NaLiHg2I6 in Cm was studied in PET-OMat-S (machine-learned potential), where its bulk modulus equals 9 GPa.